ZrTiN2 in Pmmn, (010) surface, 4.4 Å film by DFT-PBEsol => surface energy per unit area 1.54 J/m²